Computed values

r2SCAN gives a cadmium-on-silicon substitution in α-quartz SiO₂ (total spin moment of 1 μB in the +1 charge state and 0 μB in the 0 charge state) (remark: it has rearranged away from the named sites; the same atoms are lower as another defect; such energies were too low in their lab check) a vertical emission energy if radiative (electron capture at charge +1) of 4.98 eV and a vertical photoionization energy (hole release from charge +1) of 1.62 eV.
rev-vdW-DF2 gives the bond scission NH₃(a) → NH₂(a) + H(a) on Mo(110) with an ethylbenzene adlayer of 1.7 molecules/nm² (1.75 nm² cell, PhEt: ethylbenzene) (remark: the search may have missed a lower arrangement of the layer) a N-H distance in the transition state (breaking bond) of 1.32 Å, a magnitude of the transition state's imaginary frequency (rigid slab) of 1277 cm-1, a net Bader charge on the adsorbate in the transition state of -0.35 e and a zero-point correction to the forward barrier of -0.19 eV.
r2SCAN+rVV10 gives the reaction N-H* + Ru(EtCp)2 → N-Ru(EtCp)* + EtCpH (Ru(EtCp)2 = bis(ethylcyclopentadienyl)ruthenium) at a full inhibitor layer of methanesulfonic acid (bound by MeSO3H + NH2* → CH3SO3* + NH3; 3.4 per nm²), less one molecule per cell, on amorphous Si3N4 with 4.3 NH2 and 4.3 NH per nm² (1.16 nm² cell) (remark: not checked against measurements; a spectator ligand has slipped on or left its metal; an unconfirmed saddle; its edge-sharing tetrahedra may be unusually reactive; one patch of a glass that a learned potential made; the slab has a lower form) a transition-state energy (relative to the separated reactants) of 2.52 eV, an activation barrier (from the adsorbed state) of 3.40 eV and a shift of the transition-state energy by the inhibitor (inhibited less uninhibited surface, each at its best site) of 0.90 eV.
transition-state theory on CCSD(T)//PBE0-D3(BJ) predicts that the gas-phase reaction GaCl2(OiPr) → GaCl2(OH) + propene (remark: not checked against measurements) has a log10 of the high-pressure rate constant in s⁻¹ (200 °C) of -13.7, a log10 of the high-pressure rate constant in s⁻¹ (300 °C) of -8.9 and a log10 of the high-pressure rate constant in s⁻¹ (400 °C) of -5.5.
HSE06 ΔSCF on r2SCAN geometries gives Si on In's site next to Si on In's site in bixbyite In2O3 [Ia-3] (charge +2, on the In site with 6 O at 2.13 to 2.23 Å, atom: Si with 4 O at 1.65 to 1.69 Å, part of the defect) (remark: such values missed their lab check; the frozen core may make Si's shifts 10 to 20% too large) a core-level Si 2p binding-energy shift (relative to Si on In's site at charge +1) of -0.34 eV.
PBE0-D3(BJ)//ωB97X-D3(BJ) gives gaseous ZrOBr (name: bromooxozirconium) (remark: not checked against measurements) a vertical ionization energy of 7.24 eV, an adiabatic ionization energy of 7.15 eV, a vertical electron affinity of 1.45 eV, an adiabatic electron affinity of 1.51 eV and an anion vertical detachment energy of 1.58 eV.
ωB97M-V//r2SCAN+rVV10 gives the reaction Si3H8 → SiH(SiH3)2* + H* on amorphous Al₂O₃ surface bearing 7.2 OH groups per nm² (1.11 nm² surface unit cell) (remark: not checked against measurements; a product has no bond to the surface, and might desorb; one patch of a glass that a learned potential made; the slab has a lower form) a reaction energy (from the separated reactants to the adsorbed products, with the surface annealed) of -0.29 eV.
HSE06+rVV10 on r2SCAN+rVV10 geometries predicts that single W atom on free-standing graphene with a six-atom vacancy (one ring removed) whose 6 edge atoms are each terminated by one H (remark: not checked against measurements; a trap on the path costs more to leave) has a barrier to pass through the sheet from where it lands of 0.85 eV.
optB88-vdW//r2SCAN+rVV10 predicts that the reaction O-H* + Hf(NO3)4 → O-Hf(NO3)3* + HNO3 on amorphous TiO2 with 4.1 OH per nm² (1.46 nm² cell) (remark: r2SCAN+rVV10 missed its lab check on barriers; one patch of a glass that a learned potential made) has an activation barrier (from the adsorbed state) of 0.73 eV and a transition-state energy (relative to the separated reactants) of -0.99 eV.
r2SCAN gives the O-site N dopant in a-InGaZnO₄ (270 K/ps quench) (charge +1, as N bonded to an O, with O bonded to Ga at 1.85 Å, In at 2.35 Å, In at 2.42 Å, and N bonded to Zn at 1.99 Å, In at 2.08 Å, In at 2.28 Å) (remark: a learned potential made the glass) a O-N bond length of 1.568 Å, a highest harmonic wavenumber of the defect's atoms, with the host held of 723 cm-1, a Bader charge of that O of -0.95 e and a Bader charge of that N of -0.84 e.
CCSD(T)//ωB97X-D3(BJ) predicts that the gas-phase dissociation BHMeCl → BHMe + Cl (remark: not checked against measurements) has a bond dissociation energy at 0 K of 5.32 eV.
one-shot HSE06 on r2SCAN+rVV10 orbitals and geometries gives a free-standing (001) film of 6 cation layers cut from polar orthorhombic (Pca21) HfO2 (polar axis c, with 1 × (Cl⁻ added on the positive face and H⁺ added on the negative face) per 26 Å² cell) (remark: not checked against measurements; sensitive to the arrangement of H; the k-mesh can miss a band edge) an ionisation energy (polarization's positive face) of 7.59 eV, an ionisation energy (polarization's negative face) of 7.19 eV, an electron affinity (polarization's positive face) of 2.60 eV, an electron affinity (polarization's negative face) of 2.20 eV and a calculated band gap (counting any surface states) of 5.0 eV.